Ti2Ni2Sn intermetallic (space group P4/mbm)
functional: r2SCAN
E_form: -0.47 eV atom⁻¹

cubic antiperovskite Sr3PN
functional: r²SCAN+rVV10
linear pressure coefficient of E_g: -45.2 meV/GPa
calculated ∂E_g/∂(ln V): 2.50 eV
calculated volume deformation potential of the minimum direct band gap: 2.50 eV
hydrostatic bulk modulus: 55.4 GPa

TiNbNi6 (space group P-6m2)
functional: r2SCAN
Nb NQCC (absolute value): 44.8 MHz
highest pure quadrupole resonance frequency of niobium: 7.47 MHz

lanthanum gold tin antimonide La2Au4SnSb (space group P-3m1)
functional: r2SCAN
Sn 5s electron count per atom (filled states): 1.5
mean energy of the filled tin 5s states measured from the Fermi level: -7.20 eV
Sn 5p electron count per atom (filled states): 3.0
mean energy of the filled tin 5p states measured from the Fermi level: -2.51 eV
Sb 5s electron count per atom (filled states): 1.7
mean energy of the filled antimony 5s states measured from the Fermi level: -9.31 eV